1. Sb$_{4}$Se$_{3}$Te$_{3}$ (Immm, no. 71): GGA-PBEsol (remark: without LO-TO splitting) top zone-centre optical mode 147 1/cm